We ran DFT (r2SCAN) on Ti2PoO6 (P-31m) and found that its optical dielectric constant is 7.09, its lowest Γ-point optical vibrational wavenumber is -8 cm⁻¹ and its maximum phonon frequency ω_max at Γ (with NAC) is 723 cm⁻¹.
We ran DFT (r2SCAN) on BaSrSb2O6 (R3) and found that its magnetization M is 0.00 Bohr magnetons per atom.
We ran DFT (r2SCAN) on Sc2ZrAs (I-4) and found that its average volume per atom is 20.9 A^3/atom.
We ran DFT-PBE on LaIr2B2C (I4/mmm) and found that its E_f is -0.56 eV/atom.
We ran DFT (r2SCAN) on Zr2SbP (P63/mmc) and found that its ρph(300 K) along the most conductive axis is 29.23 μΩ·cm.
We ran DD-r²SCANH with spin-orbit coupling on ZrPtSn (F-43m) and found that its Eg^dir − Eg (DD-r2SCANH) is 0.97 eV.
When KBa4Cd2Al3Bi (P-6m2) is calculated with DFT (r2SCAN), the E_f is -0.45 eV/atom.
We ran Boltzmann equation in PET-MAD, on a structure that the potential relaxed and DFT didn't on KZnAs (P6_3/mmc) (temperature: 300) and found that its proportion of lattice thermal conductivity due to interband phonon tunnelling at 300 K (Boltzmann transport, machine-learned interatomic potential) is 1 %, its fraction of the scattering of heat-carrying phonons arising from four-phonon (4ph) processes at 300 K in a Boltzmann transport calculation with a machine learning interatomic potential (MLIP) is 16 % and its κ-weighted median phonon MFP (MLIP, BTE, 300 K) is 22.6 nm.
We ran DFT (r2SCAN) on Li2Be2SbAs (P-4m2) and found that its average volume per atom is 15.2 A^3/atom.
When double perovskite LiSr2ReO6 (Fm-3m) is calculated with DFT (r2SCAN), the average volume per atom is 12.1 A^3/atom.
When Lu2Ir2Al (Immm) is calculated with DFT-PBEsol, the E_f is -0.93 eV/atom.
We ran r²SCAN+rVV10 on TlLaCd2Se4 (P-3m1) and found that its E_f is -1.14 eV/atom.
When AuAlGeSe4 (Pc) is calculated with hybrid DFT (HSE06), the calculated band-gap energy is 2.18 eV.
When Pb3TiO6 (R3) is calculated with DFT (r2SCAN), the calculated density is 7.50 g/cm³, the energy relative to competing phases is 76 meV/atom and the E_coh is 4.77 eV/atom.
When NaLiS (P4/nmm) (temperature: 300, bands: hse06, carriers: holes, doping: 19) is calculated with phonons at Γ and the response to a field (r²SCAN), the static dielectric constant used in AMSET is 8.9 and the effective PO phonon energy ħω_PO is 37 meV.
When Ti4CN3 (R-3m) is calculated with DFT (r2SCAN), the calculated density is 5.29 g/cm³, the energy relative to competing phases is 11 meV/atom, the E_coh is 6.81 eV/atom and the density of states at the Fermi energy is 0.35 per eV per atom.
We ran r²SCAN+rVV10 on KWO2N (Pbcm) and found that its calculated density is 5.31 g/cm³, its energy relative to competing phases is 52 meV/atom and its E_coh is 5.74 eV/atom.
We ran DFT (r2SCAN) on RhIn7 (P2_1/c) (non-spin-polarized) and found that its average volume per atom is 23.8 A^3/atom.
When GaSiAsS (P-6m2) is calculated with r²SCAN+rVV10, the effective mass of electrons is 0.45 m_0.
We ran r²SCAN+D4 with independent particles and HSE06's gap on zirconium nitride chloride (ZrNCl) (R-3m) and found that its Abbe number is 21.0.
We ran DFT (r2SCAN) on Th3RhAl3Si2 (P-62m) and found that its average volume per atom is 21.1 A^3/atom.
When copper(I) iodide (CuI) (P3m1) is calculated with r²SCAN+D4, the magnetization M is 0.00 Bohr magnetons per atom.
We ran DFT (r2SCAN) on ScTa3O6 (P6_322) and found that its low-frequency dielectric constant is 14.7.
We ran DFT (r2SCAN) on AgPTe2 (R-3m) and found that its volume-normalized absorption cross-section of a small spherical particle in water, averaged over λ = 700–1350 nm is 1.6 μm² per μm³ and its volume-normalized absorption cross-section of a small spherical particle in water, averaged over λ = 400–700 nm is 5.2 μm² per μm³.
We ran DFT (r2SCAN) on SrIn6 (P4/nbm) and found that its E_f is -0.30 eV/atom.
We ran isotropic Eliashberg theory in PBEsol on NaBe2P2 (P-3m1) and found that its superconducting Tc within the isotropic approximation to Eliashberg theory is 3.0 K.
When NiTaTe5 (Cmcm) is calculated with r²SCAN+rVV10, the calculated density is 7.80 g/cm³, the energy relative to competing phases is -21 meV/atom, the E_coh is 4.01 eV/atom and the density of states at the Fermi energy is 0.27 per eV per atom.
We ran PBEsol, Reuss's bound at 300 K on tantalum dihydride (TaH2) (Fm-3m) and found that its Reuss-averaged bulk modulus at 300 K (PBEsol) is 192 GPa.
We ran DFT (r2SCAN) on LiGa2Al (P4/mmm) and found that its r2SCAN resistivity of a square wire of width 8 nm at 300 K is 15.4 μΩ·cm.
When Ti4GaAlN2 (P-6m2) is calculated with DFT (r2SCAN), the square root of the Fermi-surface average of v_F² is 3.95 10⁵ m/s and the ωp,mid/ωp,min is 1.2.
We ran DFT (r2SCAN) on Nb3Se4 (P63/m) and found that its E_f is -1.03 eV/atom.
When PbNbS2 (P6_3/mmc) is calculated with anisotropic Eliashberg theory in PBEsol, the critical temperature within the anisotropic Migdal–Eliashberg formalism is 0.0 K.